{"compound": "Zn5SSe2Te2(100)", "space_group": "I-4m2", "system": "slab thickness = 8.2 Å", "method": "GGA-PBEsol", "valence band maximum below the vacuum level [eV]": 5.2}
{"compound": "Na2TlPS4(100)", "space_group": "I-42m", "system": "slab thickness = 14.1 Å", "method": "HISS+SOC", "valence band maximum below the vacuum level [eV]": 6.6}
{"compound": "ordered Cs0.2Rb0.8F(100)", "space_group": "C2/m", "system": "slab thickness = 5.8 Å", "method": "optPBE-vdW", "valence band maximum below the vacuum level [eV]": 5.1}
{"compound": "ordered Mg0.25Zn0.75O(010)", "space_group": "P21/m", "system": "slab thickness = 7.5 Å", "method": "GGA-PBEsol", "valence band maximum below the vacuum level [eV]": 4.8}
{"compound": "CsHg2GaSe4", "system": "(001) film, about 9 Å thick (on the ordered crystal's own axes)", "method": "HSE", "valence band maximum below the vacuum level [eV]": 6.2}
{"compound": "intermetallic FrZnBi", "system": "(11-20) surface slab, ≈9 Å thick, Bi → Sb substitution at the outermost Bi sites", "method": "r²SCAN", "valence band maximum below the vacuum level [eV]": 3.5}
{"compound": "MgHgS2", "space_group": "R-3m", "system": "(11-20) surface, 5.9 Å film", "method": "GGA-PBEsol", "valence band maximum below the vacuum level [eV]": 5.5}
{"compound": "HfSn2S2Se4", "system": "two-dimensional crystal", "method": "SCAN+rVV10", "valence band maximum below the vacuum level [eV]": 6.2}
{"compound": "perovskite scandium chromite(001)", "system": "slab thickness = 10.0 Å", "method": "GGA-PBEsol", "remark": "not the ground state", "valence band maximum below the vacuum level [eV]": 4.2}
{"compound": "ordered Cd0.8Zn0.2Se(11-20)", "space_group": "R3m", "system": "slab thickness = 4.2 Å", "method": "r2SCAN+D3(BJ)", "valence band maximum below the vacuum level [eV]": 6.0}
{"compound": "MgTaN2", "space_group": "I41/amd", "system": "(101) surface, 3.8 Å film", "method": "HSEsol+SOC", "valence band maximum below the vacuum level [eV]": 3.7}
{"compound": "pilsenite (Bi4Te3)", "space_group": "R-3m", "system": "(11-20) surface, 9.0 Å film", "method": "GGA-PBEsol", "valence band maximum below the vacuum level [eV]": 4.2}
{"compound": "Ge3AsP2", "space_group": "C2/m", "system": "two-dimensional crystal, layer number N = 1", "method": "LDA", "valence band maximum below the vacuum level [eV]": 5.5}
{"compound": "Ag3Cd2BiO6", "space_group": "C2/m", "system": "(010) surface, 5.1 Å film", "method": "v2-sregTM", "valence band maximum below the vacuum level [eV]": 5.1}
{"compound": "Ag2CdSiSSe3(010)", "space_group": "Cm", "system": "slab thickness = 12.2 Å", "method": "r²SCAN", "valence band maximum below the vacuum level [eV]": 5.9}
{"compound": "SiGe2N4(010)", "space_group": "P21/m", "system": "slab thickness = 7.6 Å", "method": "SCAN", "valence band maximum below the vacuum level [eV]": 6.1}